Relaxed structures from a DFT study of the etch step (*N)3SiF + HF(g) + H2O(g) → (*N)2SiF2 + *NH + H2O(g) (HF breaking the Si-N back bond, with H2O as the proton's relay) on amorphous Si3N4 with 4.3 NH2 and 4.3 NH per nm²

They can include metastable forms, forms that only their symmetry keeps from distorting, and reference structures, such as a clean host or a free molecule. Many lattices were held, and may come from another functional. Learned potentials proposed many of the starting structures, and made any amorphous part.

A slab (2 F, 29 H, 45 N, 1 O and 31 Si atoms), relaxed in r2SCAN+rVV10 with the first 39 atoms held:
108
Lattice="10.7284 0 0 0.5929 10.8538 0 0 0 25" pbc="T T F"
H 2.188 4.547 6
H 5.754 2.33 6.18
H 10.494 4.261 6.169
H 3.997 7.335 6.398
H 6.981 8.052 6.418
H 3.483 2.948 6.589
H 6.258 10.457 6.727
H 5.228 4.859 6.786
Si 1.007 4.577 6.898
H 1.956 8.568 7.009
H 10.335 1.802 7.179
N 3.734 6.919 7.282
Si 5.192 1.868 7.478
N 3.711 2.662 7.536
N 8.811 6.255 7.483
H 2.967 10.382 7.474
N 5.474 0.144 7.553
H 8.732 0.884 7.606
H 11.187 8.916 7.608
N 0.959 6.191 7.706
Si 7.428 7.49 7.714
N 8.138 0.096 7.828
Si 4.791 5.75 7.882
Si 2.231 7.385 7.867
N 10.335 8.554 8.019
N 1.193 3.546 8.275
Si 10.277 6.88 8.401
N 3.258 10.443 8.433
Si 10.619 2.415 8.501
N 6.178 6.616 8.522
Si 6.697 0.455 8.707
N 6.376 2.136 8.839
Si 2.889 3.427 8.774
Si 9.291 9.658 8.783
Si 8.696 4.95 8.914
N 7.897 8.588 8.904
N 9.094 3.269 8.985
N 3.942 4.813 9.137
N 2.371 7.853 9.543
Si 2.269 0.796 9.613
N 0.547 1.139 9.556
Si 3.481 9.261 9.633
Si 7.493 3.038 9.831
N 9.811 5.949 9.788
N 7.267 4.742 9.876
N 3.079 2.265 9.999
N 4.976 8.634 9.998
Si 6.633 8.924 10.034
Si 6.426 6.208 10.221
N 7.101 10.538 10.337
N 9.645 10.542 10.305
Si 3.923 5.099 10.821
N 3.431 10.566 10.806
Si 10.542 0.244 10.881
Si 1.951 7.081 11.115
N 7.015 7.61 11.097
N 5.008 6.285 11.241
N 2.295 5.344 11.287
N 7.799 2.486 11.468
Si 9.997 5.764 11.462
Si 8.425 10.344 11.5
Si 3.668 2.452 11.615
N 4.647 3.795 11.593
Si 4.712 7.945 11.618
N 0.972 9.66 11.588
N 11.095 7.05 11.774
N 10.492 4.119 11.881
N 3.038 7.995 12.143
N 4.74 1.27 12.243
Si 9.443 2.728 12.227
N 10.513 1.344 12.251
Si 1.441 4.245 12.336
N 8.954 8.879 12.345
Si 4.383 10.7 12.262
N 8.636 6.003 12.442
Si 10.628 8.581 12.439
H 5.086 4.036 12.476
Si 7.907 7.527 12.544
Si 6.442 1.792 12.558
N 2.229 2.72 12.574
N 5.272 9.279 12.591
Si 2.136 9.358 12.845
N 7.394 0.409 12.89
Si 1.305 1.395 13.216
H 8.568 5.497 13.331
N 2.943 10.83 13.306
H 5.688 9.067 13.496
H 7.825 10.67 13.694
F 1.426 4.904 13.815
N 6.202 2.852 13.868
N 0.846 8.852 13.874
N 9.088 2.863 13.995
N 7.083 7.646 14.058
H 6.761 3.639 14.196
H 8.47 2.098 14.272
H 5.353 2.745 14.404
H 8.644 3.78 14.388
H 10.005 2.675 14.478
H 6.86 6.733 14.454
H 7.667 8.109 14.749
H 0.852 8.207 14.653
N 0.821 1.863 14.818
F 7.941 4.909 14.866
H 10.789 5.949 14.873
H 1.518 2.41 15.311
H 9.316 5.966 15.292
O 10.124 6.517 15.279
H 0.549 1.082 15.409

A slab (1 F, 26 H, 45 N and 31 Si atoms), relaxed in r2SCAN+rVV10 with the first 39 atoms held:
103
Lattice="10.7284 0 0 0.5929 10.8538 0 0 0 25" pbc="T T F"
H 2.188 4.547 6
H 5.754 2.33 6.18
H 10.494 4.261 6.169
H 3.997 7.335 6.398
H 6.981 8.052 6.418
H 3.483 2.948 6.589
H 6.258 10.457 6.727
H 5.228 4.859 6.786
Si 1.007 4.577 6.898
H 1.956 8.568 7.009
H 10.335 1.802 7.179
N 3.734 6.919 7.282
Si 5.192 1.868 7.478
N 3.711 2.662 7.536
N 8.811 6.255 7.483
H 2.967 10.382 7.474
N 5.474 0.144 7.553
H 8.732 0.884 7.606
H 11.187 8.916 7.608
N 0.959 6.191 7.706
Si 7.428 7.49 7.714
N 8.138 0.096 7.828
Si 4.791 5.75 7.882
Si 2.231 7.385 7.867
N 10.335 8.554 8.019
N 1.193 3.546 8.275
Si 10.277 6.88 8.401
N 3.258 10.443 8.433
Si 10.619 2.415 8.501
N 6.178 6.616 8.522
Si 6.697 0.455 8.707
N 6.376 2.136 8.839
Si 2.889 3.427 8.774
Si 9.291 9.658 8.783
Si 8.696 4.95 8.914
N 7.897 8.588 8.904
N 9.094 3.269 8.985
N 3.942 4.813 9.137
N 2.371 7.853 9.543
Si 2.261 0.793 9.617
N 0.539 1.14 9.563
Si 3.487 9.261 9.629
Si 7.496 3.03 9.838
N 9.802 5.958 9.784
N 7.273 4.741 9.89
N 3.073 2.262 9.999
N 4.981 8.625 9.999
Si 6.64 8.917 10.041
Si 6.428 6.202 10.217
N 7.102 10.532 10.343
N 9.645 10.524 10.315
Si 3.929 5.098 10.823
N 3.428 10.559 10.806
Si 10.525 0.271 10.9
Si 1.961 7.073 11.105
N 7.045 7.59 11.096
N 2.306 5.346 11.286
N 5.016 6.288 11.251
Si 10.027 5.753 11.448
N 7.788 2.458 11.458
Si 8.425 10.338 11.51
Si 3.662 2.452 11.617
N 4.647 3.79 11.585
Si 4.697 7.948 11.616
N 0.962 9.688 11.615
N 11.102 7.06 11.739
N 10.517 4.116 11.826
N 3.033 7.997 12.14
N 4.737 1.27 12.244
N 10.489 1.361 12.272
Si 9.426 2.768 12.287
Si 1.442 4.244 12.338
Si 4.373 10.706 12.264
Si 10.64 8.574 12.422
N 8.961 8.866 12.375
Si 6.448 1.774 12.542
H 5.113 4.011 12.462
N 8.71 6.015 12.505
Si 7.922 7.511 12.545
N 2.232 2.72 12.582
N 5.263 9.279 12.586
Si 2.138 9.366 12.844
N 7.383 0.389 12.898
Si 1.277 1.414 13.235
H 8.613 5.335 13.254
N 2.936 10.835 13.311
H 5.742 9.108 13.465
H 7.853 10.669 13.721
N 6.195 2.88 13.822
F 1.408 4.937 13.793
N 9.009 3.204 13.918
N 0.865 8.782 13.877
N 7.052 7.646 14.043
H 6.941 3.454 14.188
H 6.485 6.851 14.318
H 8.587 2.43 14.424
H 5.4 2.771 14.432
H 9.876 3.404 14.417
H 1.001 8.024 14.534
N 0.808 1.898 14.819
H 7.641 7.903 14.827
H 0.24 1.23 15.328
H 1.586 2.176 15.405

A slab (2 F, 29 H, 45 N, 1 O and 31 Si atoms), relaxed in r2SCAN+rVV10 with the first 39 atoms held:
108
Lattice="10.7284 0 0 0.5929 10.8538 0 0 0 25" pbc="T T F"
H 2.188 4.547 6
H 5.754 2.33 6.18
H 10.494 4.261 6.169
H 3.997 7.335 6.398
H 6.981 8.052 6.418
H 3.483 2.948 6.589
H 6.258 10.457 6.727
H 5.228 4.859 6.786
Si 1.007 4.577 6.898
H 1.956 8.568 7.009
H 10.335 1.802 7.179
N 3.734 6.919 7.282
Si 5.192 1.868 7.478
N 3.711 2.662 7.536
N 8.811 6.255 7.483
H 2.967 10.382 7.474
N 5.474 0.144 7.553
H 8.732 0.884 7.606
H 11.187 8.916 7.608
N 0.959 6.191 7.706
Si 7.428 7.49 7.714
N 8.138 0.096 7.828
Si 4.791 5.75 7.882
Si 2.231 7.385 7.867
N 10.335 8.554 8.019
N 1.193 3.546 8.275
Si 10.277 6.88 8.401
N 3.258 10.443 8.433
Si 10.619 2.415 8.501
N 6.178 6.616 8.522
Si 6.697 0.455 8.707
N 6.376 2.136 8.839
Si 2.889 3.427 8.774
Si 9.291 9.658 8.783
Si 8.696 4.95 8.914
N 7.897 8.588 8.904
N 9.094 3.269 8.985
N 3.942 4.813 9.137
N 2.371 7.853 9.543
Si 2.269 0.796 9.612
N 0.548 1.139 9.556
Si 3.481 9.261 9.634
Si 7.492 3.038 9.831
N 9.812 5.949 9.787
N 7.267 4.742 9.877
N 3.079 2.265 9.998
N 4.976 8.635 10
Si 6.633 8.924 10.034
Si 6.426 6.208 10.221
N 7.102 10.538 10.337
N 9.646 10.544 10.305
Si 3.923 5.099 10.821
N 3.431 10.567 10.806
Si 10.543 0.243 10.881
Si 1.952 7.081 11.116
N 7.014 7.61 11.098
N 5.008 6.285 11.241
N 2.295 5.344 11.288
N 7.799 2.486 11.468
Si 9.997 5.763 11.462
Si 8.426 10.344 11.499
Si 3.669 2.452 11.614
N 4.648 3.795 11.592
Si 4.714 7.945 11.62
N 0.973 9.659 11.588
N 11.095 7.05 11.774
N 10.492 4.118 11.88
N 3.039 7.995 12.143
N 4.74 1.269 12.242
Si 9.444 2.727 12.226
N 10.515 1.344 12.251
Si 1.441 4.244 12.335
N 8.954 8.878 12.342
Si 4.383 10.699 12.261
N 8.637 6.004 12.442
Si 10.628 8.581 12.439
H 5.087 4.036 12.476
Si 7.907 7.527 12.544
Si 6.442 1.79 12.559
N 2.231 2.72 12.573
N 5.272 9.28 12.594
Si 2.136 9.358 12.845
N 7.394 0.407 12.89
Si 1.306 1.396 13.217
H 8.564 5.495 13.329
N 2.943 10.83 13.307
H 5.683 9.07 13.501
H 7.83 10.668 13.695
F 1.423 4.901 13.815
N 6.2 2.847 13.871
N 0.846 8.852 13.875
N 9.087 2.86 13.994
N 7.088 7.645 14.06
H 6.757 3.636 14.2
H 8.469 2.095 14.269
H 5.349 2.74 14.402
H 8.642 3.777 14.386
H 10.002 2.672 14.478
H 6.874 6.729 14.455
H 7.675 8.107 14.748
H 0.855 8.204 14.651
N 0.825 1.869 14.819
F 7.937 4.908 14.863
H 10.789 5.951 14.851
H 1.515 2.435 15.3
H 9.321 5.96 15.287
O 10.127 6.513 15.27
H 0.57 1.092 15.421

A slab (2 F, 29 H, 45 N, 1 O and 31 Si atoms), relaxed in r2SCAN+rVV10 with the first 39 atoms held:
108
Lattice="10.7284 0 0 0.5929 10.8538 0 0 0 25" pbc="T T F"
H 2.188 4.547 6
H 5.754 2.33 6.18
H 10.494 4.261 6.169
H 3.997 7.335 6.398
H 6.981 8.052 6.418
H 3.483 2.948 6.589
H 6.258 10.457 6.727
H 5.228 4.859 6.786
Si 1.007 4.577 6.898
H 1.956 8.568 7.009
H 10.335 1.802 7.179
N 3.734 6.919 7.282
Si 5.192 1.868 7.478
N 3.711 2.662 7.536
N 8.811 6.255 7.483
H 2.967 10.382 7.474
N 5.474 0.144 7.553
H 8.732 0.884 7.606
H 11.187 8.916 7.608
N 0.959 6.191 7.706
Si 7.428 7.49 7.714
N 8.138 0.096 7.828
Si 4.791 5.75 7.882
Si 2.231 7.385 7.867
N 10.335 8.554 8.019
N 1.193 3.546 8.275
Si 10.277 6.88 8.401
N 3.258 10.443 8.433
Si 10.619 2.415 8.501
N 6.178 6.616 8.522
Si 6.697 0.455 8.707
N 6.376 2.136 8.839
Si 2.889 3.427 8.774
Si 9.291 9.658 8.783
Si 8.696 4.95 8.914
N 7.897 8.588 8.904
N 9.094 3.269 8.985
N 3.942 4.813 9.137
N 2.371 7.853 9.543
Si 2.258 0.792 9.618
N 0.537 1.145 9.573
Si 3.488 9.26 9.633
Si 7.496 3.031 9.839
N 9.803 5.957 9.782
N 7.272 4.74 9.886
N 3.076 2.257 9.993
N 4.981 8.632 10.018
Si 6.642 8.909 10.043
Si 6.429 6.203 10.22
N 7.094 10.528 10.34
N 9.637 10.533 10.319
Si 3.934 5.094 10.822
N 3.415 10.557 10.812
Si 10.516 0.282 10.906
Si 1.967 7.065 11.101
N 7.05 7.586 11.095
N 5.013 6.287 11.248
N 2.308 5.342 11.28
Si 10.02 5.747 11.444
N 7.791 2.463 11.463
Si 8.41 10.34 11.507
Si 3.665 2.45 11.609
N 4.653 3.786 11.58
Si 4.706 7.944 11.631
N 0.946 9.693 11.62
N 11.104 7.052 11.732
N 10.52 4.115 11.826
N 3.028 7.994 12.145
N 4.735 1.266 12.24
N 10.476 1.357 12.296
Si 9.421 2.78 12.299
Si 1.446 4.243 12.335
Si 4.367 10.707 12.269
Si 10.621 8.559 12.387
N 8.947 8.866 12.369
Si 6.445 1.784 12.539
H 5.101 4 12.47
N 8.699 6.003 12.491
N 2.234 2.718 12.565
Si 7.905 7.5 12.568
N 5.266 9.282 12.603
Si 2.136 9.366 12.828
N 7.374 0.392 12.907
Si 1.283 1.432 13.252
H 8.662 5.36 13.278
N 2.923 10.833 13.316
H 5.59 9.088 13.545
H 7.691 10.644 13.68
N 6.184 2.907 13.803
F 1.42 4.944 13.785
N 9.012 3.224 13.927
N 0.848 8.762 13.874
N 7.047 7.564 14.046
H 9.167 0.278 14.183
H 6.937 3.484 14.151
H 9.882 3.403 14.429
H 8.541 2.498 14.459
H 5.462 2.721 14.483
H 6.755 6.701 14.482
H 1.006 7.962 14.479
H 7.326 8.251 14.743
H 10.644 9.969 14.712
N 0.834 1.963 14.816
O 10.025 10.704 15.02
H 0.218 1.356 15.346
H 1.601 2.279 15.395
H 8.749 10.183 15.454
F 7.806 9.893 15.618

A slab (1 F, 26 H, 45 N and 31 Si atoms), relaxed in r2SCAN+rVV10 with the first 39 atoms held:
103
Lattice="10.7284 0 0 0.5929 10.8538 0 0 0 25" pbc="T T F"
H 2.188 4.547 6
H 5.754 2.33 6.18
H 10.494 4.261 6.169
H 3.997 7.335 6.398
H 6.981 8.052 6.418
H 3.483 2.948 6.589
H 6.258 10.457 6.727
H 5.228 4.859 6.786
Si 1.007 4.577 6.898
H 1.956 8.568 7.009
H 10.335 1.802 7.179
N 3.734 6.919 7.282
Si 5.192 1.868 7.478
N 3.711 2.662 7.536
N 8.811 6.255 7.483
H 2.967 10.382 7.474
N 5.474 0.144 7.553
H 8.732 0.884 7.606
H 11.187 8.916 7.608
N 0.959 6.191 7.706
Si 7.428 7.49 7.714
N 8.138 0.096 7.828
Si 4.791 5.75 7.882
Si 2.231 7.385 7.867
N 10.335 8.554 8.019
N 1.193 3.546 8.275
Si 10.277 6.88 8.401
N 3.258 10.443 8.433
Si 10.619 2.415 8.501
N 6.178 6.616 8.522
Si 6.697 0.455 8.707
N 6.376 2.136 8.839
Si 2.889 3.427 8.774
Si 9.291 9.658 8.783
Si 8.696 4.95 8.914
N 7.897 8.588 8.904
N 9.094 3.269 8.985
N 3.942 4.813 9.137
N 2.371 7.853 9.543
Si 2.26 0.793 9.617
N 0.539 1.139 9.561
Si 3.487 9.26 9.628
Si 7.496 3.03 9.837
N 9.802 5.959 9.785
N 7.273 4.741 9.89
N 3.072 2.262 10
N 4.981 8.625 9.998
Si 6.64 8.917 10.041
Si 6.428 6.202 10.217
N 7.101 10.532 10.343
N 9.644 10.524 10.315
Si 3.93 5.096 10.823
N 3.428 10.559 10.805
Si 10.525 0.271 10.898
Si 1.962 7.073 11.105
N 7.044 7.59 11.097
N 2.306 5.345 11.286
N 5.016 6.287 11.251
Si 10.029 5.754 11.448
N 7.787 2.459 11.458
Si 8.425 10.339 11.51
Si 3.66 2.452 11.618
N 4.647 3.789 11.586
Si 4.698 7.947 11.614
N 0.963 9.69 11.614
N 11.103 7.061 11.739
N 10.518 4.118 11.826
N 3.033 7.996 12.14
N 4.738 1.269 12.243
N 10.488 1.362 12.268
Si 9.426 2.769 12.285
Si 1.443 4.244 12.34
Si 4.373 10.706 12.263
Si 10.641 8.575 12.421
N 8.962 8.866 12.375
Si 6.448 1.775 12.541
H 5.108 4.008 12.466
N 8.713 6.018 12.505
Si 7.922 7.512 12.544
N 2.231 2.717 12.585
N 5.262 9.279 12.585
Si 2.139 9.366 12.842
N 7.384 0.391 12.899
Si 1.274 1.411 13.233
H 8.617 5.339 13.255
N 2.938 10.836 13.31
H 5.754 9.113 13.458
H 7.848 10.67 13.721
N 6.194 2.886 13.818
F 1.411 4.939 13.793
N 9.007 3.204 13.916
N 0.868 8.78 13.875
N 7.05 7.65 14.041
H 6.941 3.465 14.175
H 6.447 6.874 14.295
H 8.573 2.435 14.42
H 5.414 2.765 14.444
H 9.872 3.4 14.42
H 1.005 8.022 14.532
N 0.783 1.87 14.818
H 7.644 7.862 14.834
H 0.159 1.213 15.272
H 1.554 2.069 15.445
